Computed values

Calculations on a neutral Au interstitial in MnAuO3 (P21/m) (30-atom cell) with r²SCAN (remark: not the ground state) yield a net magnetic moment of the simulation cell (spin only) of 25 μ_B and a max. atomic spin moment ms of 4.008 μ_B.

Calculations on a neutral Cs vacancy in CsBaIrH6 (F-43m, No. 216) (72-atom cell) with r²SCAN yield a net magnetic moment of the simulation cell (spin only) of 1 μ_B and a max. atomic spin moment ms of 0.147 μ_B.

With LDA, we obtain for a Se dopant on a Nb site in rhombohedral LiNbO3 (R3c, No. 161) (1 in 8) a net magnetic moment of the simulation cell (spin only) of 0.926 μ_B and a max. atomic spin moment ms of 0.095 μ_B.

With r²SCAN, we obtain for a Pt dopant on a Sb site (site 1 of 2) in hexagonal GeSb4Te7 (1 in 16) a net magnetic moment of the simulation cell (spin only) of 0.999 μ_B and a max. atomic spin moment ms of 0.263 μ_B.